Computed values

With WC, we obtain for Pt6CdAg3 [Pm] an average DOS within approximately ±0.4 eV of the Fermi level of 0.705 states/eV per atom.
Calculations on Ba2La2O2Se2S [C2/m, no. 12] with DFT-PBEsol yield a one-third of the trace of the high-frequency dielectric tensor of 5.570 and an orientationally averaged refractive index in the long-wavelength limit of 2.360.
With DFT-r2SCAN, we obtain for NaRbKSb [F-43m, no. 216] (remark: doubtful) a directional harmonic mean hole mass ⟨1/m_h*⟩⁻¹ of 2.294 mₑ.
With MACE-MPA-0 (machine-learned potential), we obtain for AuSn [Cmcm] (remark: doubtful: it relaxed to a cell whose proportions differ from the given one's by over 8%) a formation energy of -0.2 eV/atom. Experimentally, AuSn (hexagonal, P63/mmc) has a formation enthalpy of -30.5 kJ/mol (298 K).
Calculations on Hf3MoC4 [Cmmm] with DFT-PBEsol yield a formation energy of -0.8 eV/atom.
Calculations on Pb3SnS2Se2 [Cmmm] with DFT-PBEsol yield a bulk modulus K of 57 GPa.
Calculations on chalcopyrite CaGeN2 with DFT-PBEsol yield a ρ of 4.489 g cm⁻³, an average nearest-neighbor distance ⟨d_NN⟩ of 2.003 Å, a lattice parameter a of 5.416 Å, a unit cell dimension c of 7.097 Å and an average distance from the Ca site to its 4 nearest neighbors of 2.396 Å. As measured, it has a = 5.426, c = 7.154 Å (chalcopyrite).
Calculations on B2PSb [R3m, no. 160] (+1.5% biaxial strain parallel to (11-20)) with r2SCAN50 yield a computed band gap of 2.8 eV.
Calculations on hcp cadmium [P63/mmc, no. 194] (ε = -2.25% along [11-20], all other strain components zero) with DFT-PBEsol (remark: without LO-TO splitting) yield a top zone-centre optical mode of 120 1/cm.
Calculations on magnesium orthogermanate (Mg2GeO4) [Fd-3m, no. 227] (under uniaxial strain of -3% in the [001] direction) with vdW-DF2 yield a computed band gap of 2.7 eV. In the lab, Mg2GeO4 (spinel, Fd-3m) shows an optical gap of 5.1 eV (film, spectroscopic ellipsometry).
Calculations on CaPdO3 [P63mc, no. 186] (cell parameters taken from BaPdO3) with DFT-r2SCAN yield a computed minimum direct energy gap of 2.064 eV.
Calculations on Cs4Cd2SnSi [Amm2, no. 38] with DFT-HSE06 yield a V/N of 45 Å^3/atom.
With PET-OMat-S (machine-learned potential), we obtain for ordered Hf0.5Ti0.5N [Pmmn, no. 59] a formation energy of -1.8 eV/atom.
Calculations on CsBaF3 [R3c, no. 161] with DFT-r2SCAN (remark: without LO-TO splitting) yield a top zone-centre optical mode of 377 1/cm.
Calculations on Gd2MnCo2 [Immm] with DFT-HSE06 (remark: doubtful: it relaxed to a cell whose proportions differ from the given one's by over 8%) yield an average DOS within approximately ±0.2 eV of the Fermi level of 0.552 states/eV per atom, a near-E_F spin polarization of 19.80 % and a largest local spin magnetic moment μ_spin of 7.558 μ_B.
Calculations on H4NI [P4/nmm] with HSE06+D3 yield a computed band gap of 4.8 eV.
With DFT-HSE06, we obtain for InAl2BN4 [P-42m] a computed band gap of 3.3 eV.
With PET-OMat-S (machine-learned potential), we obtain for Sc2RuCu2 [I4/mmm, no. 139] a bulk modulus K of 111 GPa.
Calculations on cesium peroxide (CsO) [Cmce, no. 64] (under uniaxial strain of +2.25% in the [010] direction) with DD-r2SCANH+SOC yield a computed band gap of 4.8 eV.
With DFT-HSE06, we obtain for Cu4Zr2Se3S3 [Cm] a computed minimum direct energy gap of 1.527 eV.
Calculations on Cd2Zn3S2Se3 [R3m, no. 160] (-2% biaxial strain parallel to (11-20)) with DFT (LDA) yield a computed minimum direct energy gap of 0.703 eV.
Calculations on Ti3Mo2Cu [P4/mmm, no. 123] with DFT-r2SCAN yield a formation energy of -0.1 eV/atom.
Calculations on Sc2InAl2N5 [R3m, no. 160] with DFT-PBEsol yield a V/N of 10 Å^3/atom.
With DFT-HSE06, we obtain for ordered Ti0.25Zr0.75O2 [I-42m, no. 121] (remark: doubtful: it includes the strain energy of another functional's geometry) a formation energy of -3.5 eV/atom.